## gaseous HfO(OH)⁺, singlet, cation of: hydroxooxohafnium
ωB97X-D3(BJ) results
zero-point energy: 0.437 eV

## [GaCl5]²⁻ in aqueous solution, trigonal bipyramidal, singlet
B3LYP-D4/C-PCM with no outer waters results
highest harmonic wavenumber: 311 cm-1

## gas-phase dissociative ionization e⁻ + 1,4-C6H4F2 → C6H3F2⁺ (SMILES Fc1[c]cc(F)cc1) + H + 2 e⁻, parent molecule: 1,4-difluorobenzene
PBE0-D3(BJ)//ωB97X-D3(BJ) results
thermochemical threshold energy at 0 K: 13.83 eV

## Σ57 (227)[1-10] symmetric tilt grain boundary in CsCl-type RuAl
r2SCAN + Landauer transport results
remark: this method missed its lab check on pure metals' clean boundaries
specific resistance: 0.908 fΩ m²
mean electron reflection probability: 54.6 %
Landauer conductance per area: 0.6013 ×10¹⁵ S/m²

## planar-constrained hexagonal h-GaN with 50% of the cations replaced by In, stress-free, one quasi-random Ga24In24N48 cell
HSE06 on r2SCAN+rVV10 geometries results
remark: not checked against measurements
energy relative to the wurtzite phase: 387.4 meV per formula unit

## cyclo[CCCHCHCH]* on Mo(110)
rev-vdW-DF2 results
remark: this method missed its lab check
formation energy (against CH4(g) and H2(g)): 4.07 eV

## initially clean a-InGaZnO4 with substitutional S_O at an areal density of 0.9 nm⁻², 1.16 nm² cell
RPBE//r2SCAN+rVV10 results
remark: one patch of a glass that a learned potential made
shift of the vacuum level from the unmodified surface (against the potential deep in the slab): 0.09 eV

## amorphous SiO2 with 4.1 OH/nm², reaction O-H* + HfCp2Me2 → O-Hf(C5H5)2Me* + CH4 (HfCp2Me2 = bis(cyclopentadienyl)dimethylhafnium) at a full inhibitor layer of bis(dimethylamino)dimethylsilane (bound by SiMe2(NMe2)2 + H* → SiC4H12N* + C2H7N; 2.1 per nm²), 1.45 nm² cell, gas at 10 Pa
transition-state theory on ωB97M-V//r2SCAN+rVV10 results
remark: not checked against measurements; one patch of a glass that a learned potential made; the slab has a lower form; with estimated vibrations
log10 of the net rate per site in s⁻¹, ignoring competing reactions (150 °C): -9.2
log10 of the net rate per site in s⁻¹, ignoring competing reactions (250 °C): -7.9
log10 of the net rate per site in s⁻¹, ignoring competing reactions (350 °C): -7.1

## 4H-SiC, Cl replacing C (Cl_C), 4H polytype, charge +2, spin 1/2, on the hexagonal site of C, about Cs symmetry, nucleus: Si with 3 C at 1.83 Å, 1 Cl at 2.50 Å and 3 Si at 2.62 to 2.63 Å, with the most spin
DD-PBE0 on HSE06 geometries results
remark: the isotropic part lacks core polarization
isotropic ²⁹Si hyperfine coupling a: -111 MHz
axial ²⁹Si hyperfine coupling b (A∥ = a + 2b): -43.6 MHz

## CuAu-type BiLi
hybrid DFT (HSE06) results
remark: not checked against measurements
Fermi surface area summed over both spins: 29.9 Å⁻²
mean Fermi velocity: 16.5 ×10⁵ m/s
density of states at the Fermi level: 0.287 states/(eV atom)

## amorphous mixed oxide of indium, gallium and zinc in the atomic proportions 5:1:3, In atom (bonded to 5 O at 2.05 to 2.29 Å), defect-free, quenched sample 2
DFT (r2SCAN) results
remark: such values missed their lab check, which had only other elements; a learned potential made the glass
quadrupole coupling C_Q of ¹¹⁵In: -278 MHz
field-gradient asymmetry η: 0.78

## amorphous mixed oxide of indium, gallium and zinc in the atomic proportions 1:3:2, Ga atom (neighbours O at 1.83, 1.88 and 1.89 Å; H at 1.58 Å; nearest metal Ga at 2.99 Å; 1.58 Å from the defect) at an O vacancy holding two H (charge 0; as two H on metals; the missing O was bonded to 2 Ga and 1 Zn; nearest metals Ga at 1.7 Å, Zn at 2.0 Å, Ga at 2.0 Å, Ga at 3.1 Å and In at 3.4 Å)
HSE06 on r2SCAN geometries results
remark: such values missed their lab check; a learned potential made the glass
quadrupole coupling C_Q of ⁷¹Ga: 19.8 MHz
field-gradient asymmetry η: 0.81

## Au2Y3 (P4/mbm, no. 127), r2SCAN structure
r2SCAN+SOC results
mean Fermi velocity: 1.66 ×10⁵ m/s

## W self-diffusion along the Σ19 (116)[1-10] symmetric tilt grain boundary in bcc W
RPBE results
remark: the same calculation in r2SCAN missed its lab check; may depend on the cell's width
activation energy in the easiest direction minus the bulk's: -3.24 eV

## C out-diffusion at the Ru(0001) surface, 1.7 C atoms/nm², from its most stable site 2.15 to 4.3 Å deep to that up to 2.15 Å deep
rev-vdW-DF2 + harmonic transition-state theory results
log10 of the rate constant in s⁻¹ (200 °C): -8.2
log10 of the rate constant in s⁻¹ (300 °C): -4.5
log10 of the rate constant in s⁻¹ (400 °C): -1.9

## gaseous Si(iPr)2, name: diisopropylsilicon
ωB97M-V//ωB97X-D3(BJ) results
remark: not checked against measurements
adiabatic electron affinity: 0.58 eV